First-principles data

- GaAs(110)-supported Mn_6 cluster (bare support), non-reacted adsorption configuration: r2SCAN+rVV10 (remark: this method missed its lab check; a larger cell may hold a lower, longer shape; rests on an intact structure that is metastable against reacting with the surface; its magnetic state differs between methods; the flat form isn't level) energy of the heaped or upright form relative to the flat-lying form 0.15 eV
- Mg_4 adsorbed on pristine β-Si3N4(0001), non-reacted adsorption configuration: HSE06+D3(BJ)//r2SCAN+rVV10 (remark: the same calculation in r2SCAN+rVV10 missed its lab check; an atom lies within the surface; the surface is metastable, as it has a lower form) energy of the heaped or upright form relative to the flat-lying form 1.75 eV